Relaxed structures from a DFT study of an O vacancy holding one H in amorphous In-Si-Zn oxide (In:Si:Zn = 3:1:2)

They can include metastable forms and reference structures, such as a clean host or a free molecule. Learned potentials proposed many of the starting structures, and made any amorphous part.

A periodic cell (HIn30O84Si10Zn20, charge +1), relaxed in r2SCAN:
145
Lattice="12.2316 0 0 0 12.2316 0 0 0 12.2316" pbc="T T T"
Zn 6.957 10.598 0.041
Zn 11.032 1.411 0.236
O 5.56 3.464 0.296
O 4.029 6.391 0.348
O 11.373 11.615 0.267
Zn 8.178 0.943 0.398
O 10.666 3.384 0.365
Zn 3.727 4.408 0.359
Zn 8.599 6.746 0.37
O 3.841 9.023 0.355
O 8.031 4.894 0.46
Si 11.743 4.534 0.598
O 2.906 2.548 0.676
H 6.925 8.519 0.747
O 10.627 9.093 0.695
O 1.058 7.531 0.844
O 6.527 0.161 1.037
O 0.734 1.3 1.043
In 4.885 1.546 0.957
O 11.022 5.876 1.196
Zn 0.683 11.142 1.333
O 0.78 3.966 1.471
O 9.54 1.337 1.626
O 3.74 11.743 1.648
Si 1.597 2.563 1.663
Zn 9.202 3.36 1.777
O 6.461 9.736 1.813
In 6.463 4.97 1.892
In 4.309 9.743 2.285
In 4.081 6.492 2.442
O 8.819 7.453 2.359
Si 1.038 8.015 2.374
O 3.65 4.506 2.492
O 1.504 9.597 2.46
In 10.175 9.24 2.837
O 7.586 3.553 2.863
O 11.476 11.006 2.898
Zn 7.049 8.206 3.023
In 6.822 11.613 3.002
O 5.133 1.53 3.1
O 11.833 7.772 3.141
O 2.079 2.267 3.181
O 2.124 7.113 3.187
O 10.377 4.1 3.323
In 10.249 6.17 3.29
O 8.684 10.671 3.279
In 9.982 0.201 3.372
O 4.927 8.093 3.41
In 3.652 0.249 3.749
O 5.088 10.867 4.047
O 7.962 0.824 4.128
O 11.333 1.725 4.075
Zn 0.69 10.532 4.07
In 6.623 2.501 4.31
In 3.269 3.791 4.352
Zn 0.92 1.523 4.626
Si 10.8 3.188 4.632
O 1.841 11.995 4.588
O 9.938 8.863 4.878
O 7.092 8.463 4.999
O 5.132 3.687 5.218
In 1.829 7.421 5.239
O 2.865 9.212 5.179
O 9.438 6.12 5.342
Zn 8.416 9.991 5.339
O 12.002 3.916 5.409
In 5.048 9.082 5.418
O 3.114 5.673 5.455
O 9.479 2.84 5.563
Zn 7.532 6.699 5.623
O 10.204 11.747 5.639
O 2.227 2.584 5.788
O 4.029 0.6 5.915
O 0.24 10.229 5.941
In 8.61 0.817 6.235
O 6.759 1.895 6.429
O 0.288 6.998 6.438
O 5.244 7.112 6.423
In 10.55 7.66 6.431
O 7.351 11.205 6.434
Zn 9.07 4.482 6.516
Zn 5.745 0.065 6.62
In 2.334 10.645 6.612
Si 11.119 10.828 6.635
Si 3.019 1.563 6.76
Si 3.917 6.224 6.762
O 7.225 5.12 6.89
In 5.642 3.531 7.25
O 4.478 10.143 7.246
O 1.837 0.498 7.299
Zn 0.094 4.087 7.274
O 2.831 7.26 7.419
O 10.281 9.656 7.378
O 10.461 4.415 7.927
O 4.412 5.183 7.904
O 11.641 11.789 7.863
O 12.102 2.176 8.027
O 3.778 2.301 7.955
O 8.505 7.262 8.197
Si 0.469 0.719 8.264
O 8.983 1.23 8.263
In 6.531 6.603 8.331
O 1.839 9.614 8.437
In 0.936 7.289 8.522
Zn 3.733 8.711 8.54
O 5.797 0.212 8.618
O 11.044 7.355 8.571
In 6.234 10.426 8.801
O 0.961 5.065 8.865
Zn 7.203 1.572 8.994
O 5.755 8.402 9.039
In 10.261 2.696 9.213
In 9.559 8.831 9.245
O 5.985 3.048 9.321
In 9.717 5.829 9.31
O 8.23 10.406 9.358
Zn 4.626 1.529 9.548
O 1.037 0.172 9.673
Zn 4.048 5.589 9.824
O 8.804 4.092 9.945
In 9.192 12.106 9.988
O 3.482 7.501 10.107
In 0.759 10.291 10.116
O 5.996 5.854 10.247
Si 1.22 4.387 10.347
O 10.68 1.182 10.536
O 0.863 2.846 10.543
O 0.765 8.147 10.505
O 10.823 10.134 10.47
O 7.781 1.305 10.846
O 2.748 4.649 10.816
O 5.597 10.321 10.918
In 6.997 4.017 10.995
O 9.7 7.189 10.963
O 3.919 0.817 11.179
In 5.3 7.882 11.197
In 1.792 1.174 11.354
O 0.129 5.178 11.39
Zn 2.523 7.619 11.816
In 3.841 10.995 11.81
O 1.754 11.119 11.807
In 11.57 7.394 11.883
O 8.865 11.023 12.043
Si 10.388 10.447 12.059
O 7.143 8.029 12.153

A periodic cell (HIn30O84Si10Zn20, charge +1), relaxed in HSE06:
145
Lattice="12.2316 0 0 0 12.2316 0 0 0 12.2316" pbc="T T T"
Zn 6.965 10.61 0.048
Zn 11.039 1.402 0.226
O 11.384 11.596 0.245
O 5.561 3.464 0.291
Zn 8.6 6.778 0.35
Zn 8.184 0.908 0.392
O 10.644 3.378 0.388
Zn 3.729 4.421 0.381
O 7.98 4.953 0.421
O 4.061 6.408 0.374
O 3.862 9.036 0.368
Si 11.723 4.529 0.587
O 2.919 2.553 0.68
H 6.917 8.536 0.745
O 10.642 9.085 0.686
O 1.054 7.534 0.836
O 0.743 1.318 1.007
In 4.889 1.562 0.971
O 6.526 0.174 1.082
O 11.019 5.873 1.185
Zn 0.677 11.095 1.311
O 0.774 3.972 1.436
O 9.549 1.303 1.623
Si 1.597 2.579 1.642
O 3.765 11.724 1.659
Zn 9.232 3.303 1.838
O 6.496 9.726 1.822
In 6.49 4.984 1.897
In 4.374 9.745 2.273
O 8.838 7.455 2.364
Si 1.026 8.007 2.37
O 3.59 4.541 2.502
In 4.11 6.491 2.462
O 1.459 9.588 2.458
O 7.581 3.534 2.844
In 10.184 9.242 2.829
O 11.462 11.008 2.896
Zn 7.062 8.19 3.036
In 6.854 11.597 3.014
O 5.072 1.583 3.108
O 11.822 7.747 3.126
O 2.05 2.301 3.164
O 2.129 7.132 3.183
O 10.382 4.109 3.349
In 10.257 6.169 3.277
O 8.702 10.672 3.281
In 9.987 0.197 3.38
O 4.917 8.109 3.423
In 3.671 0.228 3.751
O 5.119 10.873 4.038
O 7.96 0.832 4.113
O 11.317 1.726 4.089
Zn 0.685 10.553 4.067
In 6.609 2.496 4.294
In 3.288 3.781 4.343
Zn 0.926 1.532 4.596
O 1.852 12.009 4.553
Si 10.796 3.186 4.652
O 9.951 8.867 4.864
O 7.09 8.453 5.01
O 5.141 3.688 5.216
In 1.87 7.426 5.229
O 2.881 9.218 5.211
O 9.463 6.135 5.342
Zn 8.429 9.989 5.337
O 11.992 3.902 5.437
In 5.056 9.089 5.429
O 3.134 5.685 5.455
O 9.469 2.847 5.567
Zn 7.559 6.699 5.636
O 10.204 11.759 5.65
O 2.252 2.573 5.767
O 4.014 0.56 5.925
O 0.253 10.268 5.942
In 8.594 0.819 6.229
O 6.748 1.897 6.409
O 0.323 7.056 6.419
In 10.594 7.676 6.392
O 7.366 11.228 6.39
Zn 9.073 4.494 6.518
O 5.229 7.13 6.462
Zn 5.745 0.052 6.633
In 2.344 10.649 6.626
Si 11.124 10.842 6.634
Si 3.019 1.55 6.75
Si 3.912 6.224 6.777
O 7.222 5.138 6.9
In 5.648 3.529 7.244
O 4.5 10.143 7.244
O 1.823 0.503 7.296
Zn 0.073 4.05 7.307
O 10.303 9.651 7.362
O 2.822 7.238 7.453
O 3.785 2.283 7.939
O 4.405 5.168 7.899
O 11.633 11.791 7.873
O 10.438 4.399 7.956
O 12.083 2.165 8.053
O 8.47 7.255 8.248
Si 0.463 0.716 8.275
O 8.968 1.223 8.255
In 6.506 6.628 8.33
O 1.862 9.645 8.443
In 0.91 7.264 8.512
O 11.019 7.325 8.519
Zn 3.725 8.713 8.545
O 5.799 0.197 8.622
O 0.96 5.062 8.87
In 6.23 10.428 8.856
Zn 7.2 1.562 9.02
O 5.74 8.419 9.068
In 10.214 2.684 9.213
In 9.572 8.819 9.219
O 5.989 3.045 9.318
In 9.686 5.823 9.31
O 8.244 10.389 9.325
Zn 4.625 1.519 9.542
O 1.033 0.166 9.678
Zn 4.009 5.614 9.805
O 8.775 4.089 9.954
In 9.207 12.078 9.966
O 3.481 7.523 10.136
In 0.767 10.282 10.109
O 5.963 5.871 10.226
Si 1.216 4.391 10.353
O 10.653 1.187 10.531
O 0.909 2.844 10.533
O 0.733 8.14 10.466
O 10.828 10.12 10.455
O 7.773 1.177 10.833
O 2.722 4.705 10.846
O 9.722 7.189 10.945
O 5.592 10.352 10.941
In 6.955 4.082 10.983
O 3.914 0.815 11.186
In 5.294 7.875 11.21
In 1.803 1.171 11.347
O 0.089 5.156 11.369
In 3.84 11.003 11.829
O 1.765 11.101 11.789
In 11.578 7.386 11.871
Zn 2.548 7.607 11.852
Si 10.397 10.431 12.043
O 8.877 10.994 12.034
O 7.126 8.05 12.152

A periodic cell (HIn30O84Si10Zn20, charge +1), relaxed in r2SCAN:
145
Lattice="12.2316 0 0 0 12.2316 0 0 0 12.2316" pbc="T T T"
Zn 7.193 10.015 0.022
Zn 11.021 1.431 0.225
Zn 3.855 4.453 0.249
O 5.59 3.445 0.26
Zn 8.554 6.883 0.348
O 11.461 11.656 0.281
O 10.593 3.401 0.376
O 4.772 6.271 0.449
Zn 8.113 0.754 0.454
Si 11.644 4.591 0.498
O 7.877 5.08 0.465
O 3.826 8.958 0.457
O 2.938 2.701 0.729
O 10.766 9.12 0.727
O 1.146 7.483 0.825
O 0.739 1.461 1.012
In 4.843 1.623 1.063
O 10.962 5.922 1.137
O 6.464 0.359 1.307
O 0.775 4.153 1.274
Zn 0.723 11.074 1.358
O 9.554 1.269 1.605
Si 1.55 2.763 1.602
O 3.756 11.783 1.686
Zn 9.207 3.24 1.842
In 6.375 4.935 1.917
O 6.474 9.746 1.871
In 3.901 6.707 2.264
Si 1.011 8.012 2.348
In 4.362 9.806 2.305
O 8.853 7.498 2.35
O 4.128 4.683 2.474
O 1.508 9.572 2.471
O 7.503 3.404 2.74
Zn 7.032 8.111 2.902
In 10.202 9.206 2.889
O 11.501 10.963 2.91
In 6.905 11.503 3.023
O 11.822 7.743 3.105
O 1.893 2.718 3.165
O 2.065 7.073 3.179
O 4.755 1.893 3.293
O 10.363 4.054 3.331
In 10.218 6.141 3.284
O 8.771 10.678 3.307
In 10.025 0.179 3.356
O 4.891 8.091 3.405
In 3.651 0.221 3.806
O 11.26 1.688 4.09
Zn 0.722 10.616 4.11
O 5.111 10.905 4.086
O 7.952 0.774 4.166
In 3.475 3.737 4.204
In 6.625 2.423 4.285
O 1.733 12.224 4.36
Zn 0.911 1.788 4.609
Si 10.745 3.145 4.655
Zn 6.367 5.612 4.93
O 7.064 8.74 4.901
O 9.932 8.875 4.943
O 5.33 3.931 5.201
In 1.836 7.436 5.227
O 2.815 9.28 5.152
O 9.718 6.056 5.316
H 7.473 7.982 5.343
O 12.047 3.696 5.445
O 3.06 5.625 5.403
In 4.977 9.079 5.403
Zn 8.557 10.153 5.401
O 9.405 2.864 5.58
O 2.474 2.573 5.704
O 10.174 11.73 5.728
O 3.909 0.333 6.038
O 0.313 10.393 6.003
O 5.261 6.961 6.21
In 8.573 0.854 6.273
O 6.61 1.814 6.368
Zn 9.065 4.618 6.451
O 0.316 7.095 6.454
In 10.5 7.619 6.481
O 7.389 11.216 6.549
Si 3.893 6.152 6.695
In 2.391 10.675 6.689
Si 11.154 10.868 6.719
Zn 5.716 12.201 6.681
Si 3.021 1.508 6.768
O 7.177 5.004 6.852
O 4.494 10.098 7.231
O 1.735 0.567 7.268
In 5.665 3.464 7.332
Zn 0.074 4.122 7.297
O 2.925 7.28 7.384
O 10.395 9.645 7.453
O 4.345 5.107 7.841
O 10.442 4.438 7.915
O 3.827 2.214 7.956
O 11.601 11.845 7.977
O 12.079 2.245 8.103
In 6.678 6.615 8.146
O 8.652 7.237 8.146
Si 0.445 0.789 8.323
O 8.937 1.248 8.291
In 0.984 7.366 8.488
O 1.889 9.617 8.475
O 11.135 7.353 8.632
Zn 3.837 8.7 8.55
O 5.771 0.15 8.684
O 1.053 5.126 8.826
O 5.85 8.37 8.876
In 6.333 10.394 8.859
Zn 7.181 1.462 9.151
In 10.196 2.721 9.202
In 9.617 8.804 9.305
O 5.997 2.985 9.392
In 9.819 5.829 9.36
O 8.315 10.394 9.419
Zn 4.612 1.488 9.603
O 1.121 0.225 9.685
Zn 4.056 5.649 9.725
O 8.828 4.131 10.006
O 6.018 5.834 10.046
In 9.331 12.084 9.988
In 0.779 10.376 10.112
O 3.606 7.573 10.167
Si 1.259 4.491 10.336
O 10.786 1.223 10.502
O 1.119 2.922 10.509
O 0.809 8.231 10.518
O 10.866 10.193 10.506
O 7.917 1.18 10.885
O 2.702 4.997 10.926
O 5.63 10.242 10.947
In 6.988 4.125 10.991
O 9.771 7.236 10.953
O 12.204 5.177 11.236
In 5.479 7.778 11.184
O 3.94 0.839 11.269
In 1.828 1.194 11.405
Zn 2.449 7.972 11.663
O 1.832 11.103 11.825
In 11.607 7.426 11.885
O 7.33 8.151 11.871
In 3.944 10.993 11.851
Si 10.464 10.473 12.116
O 8.924 10.987 12.158

A periodic cell (HIn30O84Si10Zn20, charge +1), relaxed in HSE06:
145
Lattice="12.2316 0 0 0 12.2316 0 0 0 12.2316" pbc="T T T"
O 5.49 3.366 0.03
Zn 3.899 4.485 0.2
Zn 11.044 1.417 0.256
O 4.143 6.45 0.333
Zn 8.551 6.902 0.344
O 3.854 9.079 0.331
O 11.484 11.641 0.319
O 10.572 3.392 0.418
Zn 8.133 0.734 0.462
Si 11.611 4.596 0.47
O 7.673 5.196 0.551
O 2.964 2.768 0.754
O 10.79 9.113 0.754
O 1.12 7.469 0.851
O 0.761 1.522 0.998
In 4.852 1.67 1.04
O 10.931 5.922 1.113
O 0.766 4.203 1.212
O 6.495 0.466 1.371
Zn 0.752 11.038 1.369
O 9.581 1.206 1.638
Si 1.56 2.837 1.569
O 3.831 11.799 1.634
O 6.527 9.81 1.83
Zn 9.274 3.14 1.938
In 4.434 9.814 2.181
In 6.666 5.127 2.347
In 3.9 6.641 2.342
O 8.886 7.499 2.373
Si 1.003 7.986 2.366
O 4.403 4.693 2.524
O 1.491 9.542 2.481
O 7.523 3.317 2.734
Zn 7.103 8.225 2.869
In 10.221 9.205 2.923
O 11.489 10.934 2.955
In 6.924 11.528 3.01
O 1.869 2.885 3.14
O 11.82 7.715 3.136
O 2.056 7.053 3.204
O 4.738 1.887 3.306
In 10.255 6.143 3.303
O 4.88 8.128 3.328
O 8.763 10.661 3.329
In 10.039 0.146 3.404
O 10.358 4.061 3.375
In 3.664 0.183 3.753
O 5.12 10.896 4.032
O 1.712 0.058 4.111
O 11.238 1.69 4.122
Zn 0.764 10.627 4.113
O 7.959 0.745 4.208
In 3.544 3.707 4.165
In 6.616 2.372 4.279
Zn 0.924 1.825 4.51
Si 10.728 3.141 4.699
O 7.033 8.76 4.868
O 9.899 8.851 4.963
Zn 6.396 5.611 5.057
O 5.372 3.905 5.21
In 1.851 7.417 5.242
O 2.782 9.283 5.159
O 9.754 6.048 5.335
H 7.443 8.015 5.319
In 4.942 9.093 5.334
O 3.101 5.615 5.358
Zn 8.545 10.158 5.417
O 12.017 3.703 5.482
O 2.498 2.535 5.635
O 9.383 2.864 5.606
O 10.134 11.706 5.748
O 3.832 0.253 6.02
O 0.334 10.478 6.004
O 5.266 6.97 6.173
In 8.547 0.841 6.313
O 6.583 1.777 6.351
Zn 9.075 4.624 6.481
O 0.335 7.168 6.474
In 10.524 7.615 6.484
O 7.365 11.19 6.613
Si 2.989 1.48 6.728
Si 3.914 6.143 6.659
In 2.399 10.649 6.729
Si 11.159 10.878 6.724
Zn 5.666 12.196 6.699
O 7.179 5.023 6.892
O 1.688 0.58 7.248
O 4.496 10.075 7.179
In 5.666 3.44 7.319
Zn 0.021 4.075 7.338
O 2.928 7.253 7.342
O 10.453 9.621 7.449
O 4.371 5.106 7.804
O 3.824 2.185 7.893
O 10.386 4.408 7.984
O 11.547 11.867 7.975
O 12.033 2.229 8.15
In 6.693 6.616 8.202
O 8.658 7.221 8.2
Si 0.416 0.779 8.33
O 8.918 1.248 8.315
In 0.993 7.347 8.511
Zn 3.868 8.689 8.491
O 1.894 9.603 8.482
O 11.139 7.322 8.642
O 5.751 0.139 8.688
O 1.001 5.104 8.796
O 5.89 8.398 8.847
In 6.409 10.409 8.808
Zn 7.161 1.442 9.197
In 10.143 2.714 9.266
O 6.018 2.995 9.343
In 9.681 8.796 9.299
In 9.817 5.828 9.406
O 8.377 10.368 9.418
Zn 4.603 1.533 9.583
O 1.101 0.184 9.67
Zn 4.028 5.651 9.681
In 9.361 12.062 9.991
O 8.817 4.158 10.121
O 5.984 5.864 10.074
O 3.613 7.579 10.075
In 0.851 10.313 10.164
Si 1.216 4.466 10.301
O 10.765 1.221 10.537
O 1.08 2.902 10.502
O 0.863 8.163 10.534
O 10.932 10.159 10.534
O 2.662 4.966 10.834
O 7.928 1.087 10.887
O 5.675 10.291 10.886
In 6.943 4.181 11.038
O 9.771 7.262 10.974
In 5.417 7.854 11.138
O 3.892 0.866 11.228
O 12.141 5.15 11.189
In 1.795 1.183 11.385
Zn 2.579 7.682 11.755
In 3.965 11.048 11.774
O 1.843 11.149 11.828
In 11.626 7.439 11.885
O 7.211 8.114 11.962
Si 10.502 10.457 12.131
O 8.961 10.955 12.145
Zn 7.22 10.009 12.178

A periodic cell (HIn30O84Si10Zn20, charge +1), relaxed in r2SCAN:
145
Lattice="12.2316 0 0 0 12.2316 0 0 0 12.2316" pbc="T T T"
Zn 7.208 9.994 0.104
Zn 11.022 1.419 0.248
Zn 3.896 4.416 0.222
O 5.63 3.408 0.258
O 10.626 3.399 0.344
O 11.456 11.646 0.336
Si 11.702 4.564 0.431
O 4.848 6.238 0.431
Zn 8.53 6.901 0.352
O 7.916 5.068 0.494
O 3.826 8.907 0.451
Zn 8.083 0.671 0.582
O 2.986 2.688 0.734
O 10.779 9.099 0.74
O 1.157 7.452 0.811
O 0.763 1.465 0.999
In 4.895 1.559 1.063
O 11.026 5.904 1.063
O 0.819 4.146 1.239
Zn 0.729 11.04 1.389
O 6.461 0.253 1.466
O 9.571 1.31 1.625
Si 1.591 2.756 1.586
O 3.697 11.779 1.647
Zn 9.188 3.257 1.786
In 6.364 4.895 1.903
O 6.417 9.598 1.864
In 3.874 6.722 2.188
Si 1.014 7.968 2.337
In 4.318 9.793 2.305
O 8.877 7.456 2.372
O 4.167 4.707 2.474
O 1.545 9.512 2.462
O 7.504 3.383 2.751
O 8.88 10.758 2.792
In 10.194 9.212 2.932
O 11.574 10.932 2.982
In 10.312 6.109 3.103
O 11.811 7.728 3.101
Zn 7.009 8.022 3.084
O 1.91 2.712 3.155
O 2.024 6.982 3.161
In 6.934 11.227 3.183
O 4.74 1.933 3.284
O 10.348 4.065 3.318
In 10.046 0.159 3.353
O 4.74 8.067 3.441
In 3.622 0.266 3.768
O 4.978 10.94 4.045
O 11.271 1.702 4.104
Zn 0.809 10.542 4.142
O 7.931 0.625 4.241
In 3.514 3.731 4.197
In 6.644 2.334 4.264
O 1.736 12.205 4.4
Zn 0.92 1.76 4.576
Si 10.732 3.153 4.649
O 6.957 9.137 4.703
Zn 6.307 5.686 4.84
O 9.811 8.827 4.98
H 8.833 6.605 5.136
O 2.748 9.304 5.146
O 5.387 3.94 5.176
In 1.887 7.413 5.206
O 9.646 6.09 5.288
O 11.978 3.804 5.438
O 3.101 5.615 5.406
In 4.986 9.136 5.379
O 9.383 2.855 5.557
O 2.428 2.607 5.701
Zn 8.404 9.918 5.732
O 10.128 11.716 5.705
O 3.915 0.404 6.018
O 0.268 10.371 6.027
O 5.292 6.981 6.2
In 8.543 0.793 6.326
O 6.609 1.795 6.368
O 0.336 7.063 6.421
Zn 9.03 4.504 6.541
In 10.594 7.714 6.539
Si 3.935 6.163 6.689
In 2.366 10.693 6.69
Si 11.122 10.904 6.715
Si 3.011 1.548 6.76
O 7.34 11.177 6.772
Zn 5.661 12.222 6.752
O 7.209 5.015 6.869
O 4.442 10.143 7.213
O 1.739 0.588 7.279
In 5.699 3.475 7.315
Zn 0.106 4.125 7.287
O 2.951 7.289 7.364
O 10.325 9.697 7.458
O 4.394 5.127 7.838
O 3.821 2.262 7.943
O 10.461 4.453 7.902
O 11.576 11.892 7.95
O 12.08 2.265 8.113
In 6.711 6.657 8.111
O 8.704 7.264 8.116
Si 0.443 0.803 8.328
O 8.902 1.27 8.337
In 1.038 7.357 8.474
Zn 3.867 8.723 8.527
O 1.871 9.598 8.462
O 11.181 7.397 8.631
O 5.739 0.176 8.747
O 1.108 5.114 8.788
O 5.876 8.408 8.828
In 6.373 10.427 8.859
In 10.206 2.72 9.217
Zn 7.159 1.455 9.255
In 9.847 5.846 9.341
O 5.999 3.012 9.393
In 9.606 8.817 9.359
O 8.343 10.421 9.446
Zn 4.576 1.543 9.603
O 1.102 0.209 9.685
Zn 4.128 5.66 9.723
O 8.859 4.148 10.001
O 6.085 5.863 10.033
O 3.65 7.581 10.141
In 0.79 10.354 10.109
In 9.301 12.113 10.077
Si 1.327 4.471 10.294
O 10.799 1.225 10.518
O 1.228 2.898 10.459
O 0.847 8.2 10.506
O 10.906 10.166 10.537
O 2.754 5.005 10.904
O 9.798 7.218 10.941
O 7.904 1.22 11.002
In 7.019 4.132 10.989
O 5.642 10.217 10.96
O 0.022 5.136 11.175
In 5.515 7.81 11.176
O 3.951 0.823 11.262
In 1.843 1.157 11.407
Zn 2.469 7.95 11.635
O 7.413 8.178 11.75
In 3.948 10.968 11.841
O 1.831 11.072 11.82
In 11.63 7.446 11.858
Si 10.475 10.459 12.142
O 8.937 10.984 12.102

A periodic cell (HIn30O84Si10Zn20, charge +1), relaxed in HSE06:
145
Lattice="12.2316 0 0 0 12.2316 0 0 0 12.2316" pbc="T T T"
O 5.52 3.369 0.007
Zn 3.928 4.484 0.187
Zn 11.069 1.384 0.295
O 4.183 6.446 0.314
O 3.905 9.071 0.257
O 10.573 3.359 0.432
Si 11.615 4.559 0.392
Zn 8.524 6.96 0.36
O 11.569 11.63 0.427
Zn 8.202 0.715 0.506
O 7.635 5.263 0.544
O 3.005 2.766 0.73
O 10.793 9.099 0.812
O 1.149 7.42 0.861
O 0.796 1.533 0.984
In 4.909 1.652 0.999
O 10.957 5.894 1.043
O 0.794 4.211 1.106
O 6.562 0.479 1.417
Si 1.592 2.865 1.514
Zn 0.847 11.319 1.628
O 3.944 11.786 1.554
O 9.64 1.171 1.722
O 6.596 9.734 1.825
Zn 9.28 3.088 1.968
In 4.506 9.779 2.114
In 3.873 6.625 2.318
In 6.67 5.14 2.36
O 8.917 7.47 2.401
Si 1.013 7.964 2.365
O 4.404 4.688 2.513
O 1.477 9.51 2.486
O 7.523 3.316 2.72
In 10.234 9.197 2.991
In 6.947 11.474 3.02
O 1.839 2.959 3.091
In 10.349 6.098 3.129
O 11.819 7.675 3.133
Zn 7.152 8.221 3.07
O 11.481 10.911 3.096
O 2.031 6.999 3.214
O 4.718 1.887 3.284
O 4.777 8.124 3.321
O 10.355 4.06 3.375
O 8.759 10.61 3.407
In 10.034 0.118 3.536
O 1.667 12.196 3.56
In 3.681 0.145 3.664
O 5.115 10.895 3.987
In 3.535 3.694 4.148
O 7.954 0.723 4.235
O 11.281 1.722 4.211
Zn 0.836 10.494 4.162
Zn 0.961 1.675 4.277
In 6.608 2.356 4.256
Si 10.733 3.18 4.738
O 6.953 8.651 4.937
Zn 6.328 5.694 5.037
O 9.882 8.779 5.031
H 8.859 6.697 5.145
O 5.366 3.908 5.189
In 1.854 7.382 5.245
O 2.719 9.287 5.169
O 9.607 6.098 5.293
In 4.978 9.082 5.314
O 3.051 5.559 5.386
O 2.407 2.429 5.514
O 11.89 3.957 5.511
Zn 8.346 9.92 5.46
O 9.363 2.869 5.599
O 10.107 11.728 5.779
O 3.72 0.183 5.931
O 0.333 10.57 6.03
O 5.21 6.902 6.235
O 6.526 1.734 6.322
In 8.474 0.767 6.352
O 0.33 7.166 6.489
Zn 9.021 4.531 6.564
In 10.573 7.686 6.603
Si 2.924 1.437 6.658
Si 3.863 6.076 6.695
O 7.308 11.138 6.676
Zn 5.577 12.166 6.695
In 2.39 10.601 6.785
Si 11.14 10.93 6.753
O 7.17 5.035 6.872
O 1.635 0.574 7.231
O 4.465 10.078 7.163
In 5.657 3.434 7.288
Zn 0.022 4.111 7.356
O 2.905 7.229 7.356
O 10.495 9.657 7.51
O 3.805 2.142 7.784
O 4.281 5.012 7.822
O 10.365 4.431 7.998
O 11.49 11.926 8.008
In 6.731 6.678 8.129
O 12.024 2.264 8.165
O 8.728 7.234 8.184
Si 0.396 0.803 8.344
O 8.888 1.26 8.336
In 1.039 7.359 8.542
Zn 3.918 8.67 8.464
O 1.879 9.575 8.523
O 5.734 0.148 8.674
O 11.186 7.343 8.701
O 1.034 5.108 8.773
O 5.93 8.437 8.813
In 6.473 10.437 8.781
Zn 7.141 1.43 9.265
In 10.134 2.714 9.282
O 6.006 2.998 9.313
In 9.847 5.837 9.448
In 9.707 8.81 9.376
O 8.427 10.391 9.447
Zn 4.57 1.554 9.516
O 1.108 0.183 9.657
Zn 4.062 5.645 9.683
O 6.02 5.887 10.008
O 3.652 7.577 10.045
In 9.404 12.074 10.024
O 8.836 4.166 10.151
In 0.894 10.319 10.232
Si 1.244 4.457 10.27
O 1.177 2.888 10.455
O 10.802 1.234 10.563
O 0.909 8.157 10.574
O 10.989 10.165 10.611
O 2.654 5.017 10.841
O 7.966 1.091 10.929
O 5.739 10.33 10.867
In 6.946 4.224 11.022
O 9.806 7.274 10.998
O 12.103 5.087 11.103
In 5.453 7.892 11.101
O 3.939 0.892 11.188
In 1.84 1.167 11.367
Zn 2.614 7.654 11.741
In 4.01 11.06 11.719
O 7.306 8.164 11.78
O 1.904 11.203 11.839
In 11.655 7.476 11.902
Zn 7.275 10.026 12.177
Si 10.572 10.47 12.213
O 9.03 10.985 12.19
